formula; space group; functional; theoretical band gap [eV]
trigonal Na4Mn2Sc3RhO10; P-3m1; r²SCAN; 0.00